First-principles data

At the r2SCAN+rVV10 level, an unsupported 5-cation-layer Hf0.5Zr0.5O2 (111) slab cleaved from the monoclinic P21/c phase (Hf and Zr alternating plane by plane, 4 surface O swapped for 2 F apiece on each side of a cell of area 49 Å²) (remark: not checked against measurements) shows a change from the bulk in the spacing between cation layers 1 and 2 (counted from the face with the higher vacuum level) of 2.9 %, a change from the bulk in the spacing between cation layers 2 and 3 (counted from the face with the higher vacuum level) of 0.1 %, a change from the bulk in the spacing between cation layers 3 and 4 (counted from the face with the higher vacuum level) of 0.1 % and a change from the bulk in the spacing between cation layers 4 and 5 (counted from the face with the higher vacuum level) of 0.3 %.
According to r2SCAN+rVV10, an unsupported 3-cation-layer HfO2 (110) slab cleaved from the monoclinic P21/c phase (clean surface) (remark: this method missed its lab check; it may have no barrier to the lower form; only metastable) has a change from the bulk in the spacing between cation layers 1 and 2 (counted from the face with the higher vacuum level) of -4.9 % and a change from the bulk in the spacing between cation layers 2 and 3 (counted from the face with the higher vacuum level) of -5.5 %.
According to r2SCAN+rVV10, an unsupported 3-cation-layer ZrO2 (101) slab cleaved from the monoclinic P21/c phase (clean surface) (remark: this method missed its lab check; it may have no barrier to the lower form; only metastable) has a change from the bulk in the spacing between cation layers 1 and 2 (counted from the surface, mean of both faces) of -6.9 %.
At the r2SCAN+rVV10 level, the 8-cation-layer unsupported (100) slab of anatase TiO2 (space group I41/amd) (2×1 cell, with 2 × (O replaced by 2 F) on each face per 72 Å² cell) (remark: not checked against measurements) shows a change from the bulk in the spacing between cation layers 1 and 2 (counted from the surface, mean of both faces) of -2.3 %, a change from the bulk in the spacing between cation layers 2 and 3 (counted from the surface, mean of both faces) of 3.3 %, a change from the bulk in the spacing between cation layers 3 and 4 (counted from the surface, mean of both faces) of -1.6 % and a change from the bulk in the spacing between cation layers 4 and 5 (counted from the surface, mean of both faces) of 1.9 %.
According to r2SCAN+rVV10, a substrate-free GeO2 film (tetragonal rutile, P42/mnm) with (110) orientation and 4 layers of cations (2 by 1 cell, each surface having taken up 5 H2O for every 36 Å²) (remark: not checked against measurements) has a change from the bulk in the spacing between cation layers 1 and 2 (counted from the surface, mean of both faces) of 0.0 % and a change from the bulk in the spacing between cation layers 2 and 3 (counted from the surface, mean of both faces) of 0.0 %.
According to r2SCAN+rVV10, a free-standing (01-11) film of 6 cation layers cut from hexagonal (P-3m1) La2O3 (indexed using lattice parameters 3.9, 3.9 and 6.1 Å, 2×1 simulation cell, 1 H2O per 55 Å² added to each of the two surfaces) (remark: not checked against measurements) has a change from the bulk in the spacing between cation layers 1 and 2 (counted from the surface, mean of both faces) of 0.4 %, a change from the bulk in the spacing between cation layers 2 and 3 (counted from the surface, mean of both faces) of 0.5 % and a change from the bulk in the spacing between cation layers 3 and 4 (counted from the surface, mean of both faces) of -0.1 %.
At the r2SCAN+rVV10 level, a substrate-free SnO2 film (tetragonal rutile, P42/mnm) with (101) orientation and 6 layers of cations (with 1 × (3 O → 2 N) substitution on each surface per 27 Å² cell) (remark: not checked against measurements) shows a change from the bulk in the spacing between cation layers 1 and 2 (counted from the surface, mean of both faces) of -16.9 %, a change from the bulk in the spacing between cation layers 2 and 3 (counted from the surface, mean of both faces) of 0.6 % and a change from the bulk in the spacing between cation layers 3 and 4 (counted from the surface, mean of both faces) of -0.2 %.
According to r2SCAN+rVV10, a free-standing (0001)-cut membrane of corundum-structured Al2O3 (R-3c) comprising 8 cationic layers (indexing cell: 4.8 × 4.8 × 13.0 Å, surface substitution: 3 O by 2 N, substitutions per face: 1 per 20 Å² cell) (remark: not checked against measurements; it may have no barrier to the lower form; only metastable) has a change from the bulk in the spacing between cation layers 1 and 2 (counted from the face with the higher vacuum level) of -33.8 %, a change from the bulk in the spacing between cation layers 2 and 3 (counted from the face with the higher vacuum level) of -2.7 %, a change from the bulk in the spacing between cation layers 3 and 4 (counted from the face with the higher vacuum level) of 2.8 %, a change from the bulk in the spacing between cation layers 4 and 5 (counted from the face with the higher vacuum level) of -0.4 %, a change from the bulk in the spacing between cation layers 5 and 6 (counted from the face with the higher vacuum level) of -1.2 % and a change from the bulk in the spacing between cation layers 6 and 7 (counted from the face with the higher vacuum level) of 8.3 %.
At the r2SCAN+rVV10 level, a free-standing wurtzite (P6_3mc) ZnO(11-20) slab with 10 cation layers (with 1 adsorbed HCl per face in a 29 Å² surface unit cell) (remark: not checked against measurements) shows a change from the bulk in the spacing between cation layers 1 and 2 (counted from the surface, mean of both faces) of -2.1 %, a change from the bulk in the spacing between cation layers 2 and 3 (counted from the surface, mean of both faces) of 0.1 %, a change from the bulk in the spacing between cation layers 3 and 4 (counted from the surface, mean of both faces) of 0.1 %, a change from the bulk in the spacing between cation layers 4 and 5 (counted from the surface, mean of both faces) of -0.1 % and a change from the bulk in the spacing between cation layers 5 and 6 (counted from the surface, mean of both faces) of 0.2 %.